Calculations on a substitutional In impurity at the Bi site (In$_{\mathrm{Bi}}$) (next to 3 Bi and 3 Se) in trigonal SnBiSe (P3m1) (on 1 of 8 sublattice sites) with r2SCAN meta-GGA (remark: doubtful: it includes the strain energy of another functional's geometry) yield a substitution energy of 0.28 eV.

With DFT (PBEsol), we obtain for hexagonal Mg$_2$PdGa$_3$ (P6$_3$/mmc) a calculated E$_{gap}$ of 0.00 eV.

With r2SCAN meta-GGA, we obtain for orthorhombic Ti$_5$Cr(100) (Cmmm) (thickness t = 6.7 Å) a vacuum work function of 4.51 eV.

With DFT (PBEsol), we obtain for the (010) surface of AgGaS2 (Pna21) (7.9 Å film) an ionisation energy of 5.92 eV.

With r2SCAN meta-GGA, we obtain for monoclinic Cu$_2$CdSnSSe$_3$ (Cm) a cell parameter a of 8.184 angstrom, a unit-cell edge length b of 8.186 angstrom, a c lattice constant of 6.964 angstrom, a theoretical density of 5.495 g/cc, a mean NN distance of 2.397 angstrom and a mean nearest-neighbour (NN) distance of tin for a coordination number of 4 of 2.546 angstrom.

With DFT (PBEsol), we obtain for tetragonal CoAgCu$_4$ (P4mm) a polycrystalline transverse sound velocity of 2.436 km s⁻¹ and a Debye characteristic temperature from elastic data of 354.8 K.

With DFT (PBEsol), we obtain for the (100) surface of MgCdZn4O6 (C2/m) (19.5 Å film) an electron affinity (EA) of 4.74 eV.

With M11, we obtain for tetragonal MgPb$_2$S$_2$Se (I4/mmm) a calculated maximum gap around the Fermi energy of 5.897 eV and a calculated HOMO-LUMO gap of 5.897 eV.

Calculations on neutral antisite Cd on the Sc sublattice (Cd$_{\mathrm{Sc}}$) in cubic Sc$_4$CdZnO$_8$ (F$\bar{4}$3m) (28-atom supercell, elemental reference states) with DFT (PBEsol) yield a formation energy of 8.04 eV.

Calculations on In2Al3P4Sb (R3m) with DFT (PBEsol) yield a bulk elastic modulus of 70 GPa.

With optB88-vdW, we obtain for Sc substituting for Mo (site 2 of 2) in WTiMo2S8 (Pmm2) (1 in 4) (remark: doubtful: it includes the strain energy of another functional's geometry) a substitution energy of -0.89 eV.

With DFT-LDA, we obtain for neutral antisite Ni on the Cu sublattice (Ni$_{\mathrm{Cu}}$) in hexagonal Co$_3$Ni$_3$Cu (P6$_3$/m) (28-atom supercell, elemental reference states) (remark: doubtful: it includes the strain energy of another functional's geometry) a formation energy of -0.36 eV.